Computed values

formula, case, functional, "shortest interfacial Si–Co bond, adsorbate Si to surface Co [Å]", minimum Si-Si bond length between adsorbate and surface [Å], "shortest interfacial H–Co bond, adsorbate H to surface Co [Å]", largest Si-H bond length inside the adsorbate [Å], longest Si-Si bond length in the adsorbate [Å]
SiH3SiHSiH3 on Co/Si-terminated CoSi(100) with preadsorbed Cp (1.9 nm⁻²), periodic surface cell of 1.56 square nanometres, rev-vdW-DF2, 2.29, 2.65, 1.54, 1.82, 2.42